Simulation summary

Mg<sub>3</sub>ZnO<sub>4</sub> (magnesium zinc oxide) (Pmm2, orthorhombic), neutral Cu in an interstitial position (Cu<sub>i</sub>), +0.75% equibiaxial strain in (010) ∥ {0001}_hex, supercell size: 32 atoms, pure elemental reservoirs by MACE-MPA-0+D3(BJ) (machine-learned potential) -> formation energy 3.9 eV
In<sub>4</sub>AlGaAs<sub>6</sub> (indium aluminum gallium arsenide) (Cm, monoclinic), neutral In vacancy (V<sub>In</sub>) (site 2 of 2), 36-atom supercell, elemental reference states by PBEsol -> formation energy 3.3 eV
GaInAsSb (Pmm2), neutral Ga vacancy, 32-atom cell, from the pure elements by PBEsol+D3 (remark: doubtful: it includes the strain energy of another functional's geometry) -> formation energy 2.3 eV
GaAlO<sub>3</sub> (gallium aluminum oxide) (R3c, rhombohedral), neutral Ga vacancy (V<sub>Ga</sub>), 40-atom supercell, elemental reference states by LDA (remark: doubtful: it includes the strain energy of another functional's geometry) -> formation energy 9.8 eV
Be5CdO6 (Cm), neutral Be vacancy (site 1 of 5), 36-atom cell, from the pure elements by MACE-MPA-0 (machine-learned potential) -> formation energy 6.6 eV
IrO2 (P42/mnm), neutral O vacancy, 24-atom cell, O-rich by optB88-vdW -> formation energy 3.9 eV
InGa<sub>3</sub>S<sub>4</sub> (indium gallium sulfide) (P3m1, trigonal), neutral S vacancy (V<sub>S</sub>) (site 4 of 4), 32-atom supercell, elemental reference states by r²SCAN+D4 -> formation energy 2.1 eV
barium tin tetrafluoride (No. 129), neutral Sn vacancy, vs. pure elements, 24 atoms/cell by rev-vdW-DF2 -> formation energy 2.4 eV
NbW2CN2 (P-6m2), neutral W-on-Nb antisite, 24-atom cell, from the pure elements by PBEsol -> formation energy 2.1 eV
wurtzite CdTe, neutral Te vacancy (V<sub>Te</sub>), 36-atom host supercell, Te-rich regime by PET-OMAD-S+D3(BJ) (machine-learned potential) -> formation energy 2.4 eV
GeSi9 (Cm), neutral Si vacancy (site 9 of 9), 30-atom cell, Si-rich by PET-OMAD-S (machine-learned potential) -> formation energy 2.9 eV
SnGeSSe (Pm), neutral Se-on-S antisite (next to 3 Sn), 32-atom cell, from the pure elements by rev-vdW-DF2 -> formation energy 0.3 eV
GaAl (Pm), neutral Ga vacancy (next to 5 Al and 7 Ga), 32-atom cell, Ga-rich by r²SCAN -> formation energy 0.0 eV
RhF3 (R-3c), neutral O interstitial, 32-atom cell, Rh-rich by vdW-DF-C09 (remark: doubtful: it includes the strain energy of another functional's geometry) -> formation energy 1.8 eV
CrNb<sub>3</sub>S<sub>6</sub> (chromium niobium sulfide) (P6<sub>3</sub>22, hexagonal), neutral Cr antisite on the Nb site (Cr<sub>Nb</sub>) (site 2 of 2), 40-atom supercell, elemental reference states by r²SCAN (remark: doubtful: it includes the strain energy of another functional's geometry) -> formation energy 2.2 eV
intermetallic BaSn<sub>3</sub> (P6<sub>3</sub>/mmc, hexagonal), neutral N in an interstitial position (N<sub>i</sub>), 24-atom host supercell, Sn-rich regime by PBEsol -> formation energy 0.9 eV